| Crystal | Space group | Theory | Result |
|---|---|---|---|
| Y₅Te₆ | C2/m | r²SCAN+rVV10 | interband part of Im ε(ω) at a photon energy of 3 eV 4.6; interband part of Im ε(ω) at a photon energy of 5 eV 8.4 |
| Y3Rh7Pd2 | R-3m | r²SCAN | plasma frequency 3.46 eV; root mean square (RMS) electron velocity on the Fermi surface 3.27 ×10⁵ m/s; ρ·λ 14.5 ×10⁻¹⁶ Ω m²; smallest intraband plasma frequency 2.73 eV; maximum plasma energy ħω_p 3.78 eV; resistivity–mean free path product along the best axis 13.0 ×10⁻¹⁶ Ω m² |
| C₁₅H₁₃NO | Cc | r²SCAN+rVV10 | elastic tensor component C44 9.0 GPa; elastic tensor component C55 9.2 GPa; elastic tensor component C66 4.6 GPa; elastic tensor component C15 -10.3 GPa; elastic tensor component C25 2.2 GPa; elastic tensor component C35 -0.7 GPa |
| Os₃Sn₇ | Im-3m | r²SCAN | 5d-projected electron count per Os site in the occupied bands 7.3; centre of gravity of the occupied Os 5d states with respect to the Fermi energy -2.11 eV; 5s-projected electron count per Sn site in the occupied bands 1.4; centre of gravity of the occupied Sn 5s states with respect to the Fermi energy -7.20 eV; 5p-projected electron count per Sn site in the occupied bands 2.5; centre of gravity of the occupied Sn 5p states with respect to the Fermi energy -3.38 eV |
| TiMn4Pt15 | P4/mmm | r²SCAN | plasma frequency 4.25 eV; root mean square (RMS) electron velocity on the Fermi surface 3.80 ×10⁵ m/s; ρ·λ 11.7 ×10⁻¹⁶ Ω m²; smallest intraband plasma frequency 3.82 eV; maximum plasma energy ħω_p 4.46 eV; resistivity–mean free path product along the best axis 10.7 ×10⁻¹⁶ Ω m² |
| La₆Al₃Se₁₄ | P3 | r²SCAN+rVV10 | average Bader volume per La atom 21.5 Å3; average Bader volume per Al atom 5.9 Å3; average Bader volume per Se atom 32.5 Å3 |
| Na₉Sn₄ | P6₃/mmc | r²SCAN | interband part of Im ε(ω) at a photon energy of 0.5 eV 11; interband part of Im ε(ω) at a photon energy of 0.75 eV 14; interband part of Im ε(ω) at a photon energy of 1 eV 9.8; interband part of Im ε(ω) at a photon energy of 1.25 eV 11; interband part of Im ε(ω) at a photon energy of 1.5 eV 9.8; interband part of Im ε(ω) at a photon energy of 2 eV 12 |
| Pd3Cu5 | Cmmm | r²SCAN | average Bader volume per Pd atom 15.5 Å3; average Bader volume per Cu atom 11.3 Å3 |
| TiTc₄Al | Cmmm | r²SCAN | bulk resistivity times mean free path along the axis where the product is largest 19.9 ×10⁻¹⁶ Ω m² |
| Rb2O2 | Immm | r²SCAN | electron effective mass along the a axis 0.62 m_e; electron effective mass along [001] 0.64 m_e; effective mass of electrons along the crystallographic b axis 0.98 m_e |
| CaNiPdSi₂ | I-4m2 | r²SCAN | λ at the reflectance dip 470 nm; reflectance at the dip 40 % |
| YNiGaGe₂ | Cmmm | r²SCAN | density of states at the Fermi energy 0.40 per eV per atom |